Calculated properties

Task: estimate the r2SCAN+rVV10 result for monoclinic RbAgZrSeS₂ [P2₁/m] (at 300 K).
Answer: cutoff frequency for 50% of the phonon heat transport 30 1/cm and cutoff frequency for 90% of the phonon heat transport 139 1/cm

Q: What does r2SCAN+U give for Mn2ScInO6 [R3] (at 600 K)?
A: The phonon thermal conductivity in the a direction inside one 100 nm grain is 3.0 W/m-K, the grain-interior phonon thermal conductivity parallel to b at 100 nm grain size is 3.0 W/m-K and the lattice thermal conductivity κL of an individual 100 nm crystallite along the c axis is 3.0 W/m-K.

Q: What does r2SCAN and HSE06 give for AuP2O6 [C2/c]?
A: The frequency of the strongest IR mode is 1038 1/cm, the absolute infrared intensity of the most intense band is 2319 km/mol, the ΣI_IR is 7740 km/mol and the ωLO,max is 1310 1/cm.

Q: What does DFT-r2SCAN give for cubic Ba₂BiIrO₆ [Fm3̄m] (remark: has imaginary modes; without LO-TO splitting)?
A: The highest phonon wavenumber at q = 0 (without LO–TO splitting) is 720 1/cm.